DFT results

[rev-vdW-DF2] reaction Rh(C2H4)2(Cp)* → Rh(C2H4)2* + (Cp)* on Rh(111) precovered with 5.1 H per nm², A = 1.57 nm² (remark: this method missed its lab check on clean surfaces' barriers; the path may rise further; any barrier to entering the layer is left out; only an estimate, as no saddle converged): apparent activation energy relative to the gas-phase reactant = -0.63 eV
[rev-vdW-DF2] reaction Ru(CH2CHCHCH2)(PhEt)* → Ru(CH2CHCHCH2)* + PhEt* on Ru(10-15) precovered with 5.9 NH per nm², 1.69 nm² cell, PhEt: ethylbenzene (remark: this method missed its lab check on clean surfaces' barriers; the barrier may be far too high, as the path may not begin at the reactant's lowest pose; the layer rearranges into a higher form than its reference, and a lower one may exist; the search may have missed a lower arrangement of the layer): apparent activation energy relative to the gas-phase reactant = -1.92 eV